First-principles data

We ran AM05 on PtK₂S₂ in Cmc2₁ (external pressure of 2 GPa) and found that its theoretical lowest direct bandgap is 1.710 eV.
When Cd₂SiS₄ in I4̄2m is calculated with r2SCAN+D4, the theoretical lowest direct bandgap is 3.079 eV.